Within r²SCAN+rVV10, CdZnAl₃InO₈ [Cm] is found to have a mixing energy relative to CdZnIn₄O₈ and CdZnAl₄O₈ in the R3m structure of 53.69 meV per atom. CdZnAlIn3O8 [R3m] was studied in DFT (LDA) (remark: doubtful: the cell and its end members may not have kept one structure), where its mixing energy relative to CdZnIn₄O₈ and CdZnAl₄O₈ in the R3m structure equals 78.06 meV per atom.